Simulation summary

According to PET-MAD-S 1.6 (machine-learned potential), the Pt-Au-Ag compound PtAuAg2 (#166) (remark: without LO-TO splitting) has a maximum zone-center phonon frequency (no LO-TO splitting) of 164 cm⁻¹.